| formula | system | functional | remark | result |
|---|---|---|---|---|
| the gas-phase oxidative addition Ir(CH2CHCH2)(CO)2 + SiH4 → IrH(CH2CHCH2)(SiH3)(CO)2 | - | r²SCAN-D4//ωB97X-D3(BJ) | the same calculation in ωB97M-V missed its lab check on activation energies | activation enthalpy at 298 K (from separated reactants, singlet path) -2.4 kJ/mol |
| a-GaZnO (Ga:Zn = 2:1) | O atom (bonded to 3 Ga and 1 Zn at 1.86 to 2.13 Å), sample 6, generated by quenching, no defect introduced | DFT-r2SCAN | such values missed their lab check; a learned potential made the glass | quadrupole coupling C_Q of ¹⁷O 3.98 MHz; field-gradient asymmetry η 0.61 |
| second transition state (TS2) on the pathway in which H2F3⁻ attacks Si(OSiH3)(OH)2-OH (a cluster representing SiO2) in water and breaks its Si–O bond | 3 further explicit waters, etchant at 1 mol/L, associative path; at this point: Si-O breaks | ωB97M-V/SMD//B3LYP-D4 | - | Si-O Wiberg bond order (bond to the leaving group) 0.22; intrinsic atomic orbital charge on the central Si 1.94 e; intrinsic atomic orbital charge on the leaving O -0.76 e |
| V_O containing one H in amorphous In_1Ga_1Mg_1O_x | averaged over sites, E_F = CBM, ½O2 and ½H2 references | DFT-r2SCAN | a learned potential made the glass; not checked against measurements | formation energy (charge +1) 3.63 eV |
| gas-phase dissociative electron attachment e⁻ + BMe2(SiMe3) → BMe(SiMe3)⁻ + CH3 | - | CCSD(T)//ωB97X-D3(BJ) | not checked against measurements | thermochemical threshold energy at 0 K 3.77 eV |
| monoclinic O2Zr | Sc_Zr defect, overall spin moment 1 μB when the defect charge is 0, 0 μB when it is -1 | r²SCAN + one-dimensional multiphonon theory with HSE06 coupling | the same atoms are lower as another defect; depends on the cell's size; the host also self-traps holes; from an extrapolated curve; near or past the s-wave limit, so it only shows fast capture; such values missed their lab check badly, and real capture can be far faster | direct multiphonon capture cross-section at 300 K (hole capture at charge -1) 4.9e-14 cm² |
| the reaction CH3N(C)CHCO* → CH3N(C)CH* + CO* on Co(0001) | - | RPBE//rev-vdW-DF2 | not checked against measurements | reaction energy (each species adsorbed separately) -0.03 eV |
| the transition state for diffusion of N into the Si-terminated tetragonal WSi2(112) surface | the most weakly bound atom of an adsorbed layer of 4.8 N atoms/nm² (4 per cell), with the others left on the surface, between its most stable site on the surface and that up to 2.15 Å deep | rev-vdW-DF2 | the saddle leads to a state with a displaced host atom | largest displacement of a host atom (in the cell, from all its N atoms together) 0.61 Å; strain energy of the host lattice (in the cell, from all its N atoms together) 2.44 eV |